- SrCuIn5 [P4mm, no. 99]: DFT-r2SCAN net spin moment 0.0 μ_B/atom
- WMoN4 [P21, no. 4]: DFT-r2SCAN heat of formation -0.2 eV/atom
- Co4Ga [I4/m, no. 87], double counting: fixed, bands: pbesol, kelvin: 600: PBEsol+DMFT at 600 K with a fixed double counting, paramagnetic band gap of the paramagnetic state from DMFT 0.0 eV, DMFT mass renormalization 2.09, Sommerfeld constant per formula unit calculated within DMFT 59.2 mJ/(mol K²), maximum single-axis long-lived local moment of the paramagnetic phase from DMFT 0.67 Bohr magnetons, largest DMFT instantaneous on-site magnetic moment (z component) 1.57 Bohr magnetons
- TlCd2AuS4 [I4/m, no. 87]: AFQMC on cohesion (against r2SCAN) AFQMC correction to the cohesive energy 0.05 eV/atom
- BaCoPd4 [P-6m2]: DFT-PBEsol modulus of rigidity 43 GPa, elastic modulus 114 GPa
- Cs3YBi2Se6 [C2/m]: GLLB-SC computed GLLB-SC direct–fundamental gap difference 0.01 eV
- La4Sn2O [I4/mmm, no. 139]: DFT-r2SCAN crystal density 6.39 g/cm³, formation energy with respect to competing phases 34 meV atom⁻¹, cohesive energy per atom 5.06 eV/atom, density of states at the Fermi energy 0.47 per eV per atom
- Ni3GeO5 [P-1]: r2SCAN+U heat of formation -1.5 eV/atom
- AgCu2PO4 [P2/c, no. 13]: r2SCAN+rVV10 net spin moment 0.0 μ_B/atom
- Ag4TeO5 [I-4m2, no. 119]: DFT-r2SCAN net spin moment 0.0 μ_B/atom
- Sr2YMnO5 [Pnma, no. 62]: r2SCAN+U heat of formation -3.0 eV/atom
- K2CaY2Te5 [R3m, no. 160]: DFT-HSE06 computed band gap Eg 1.3 eV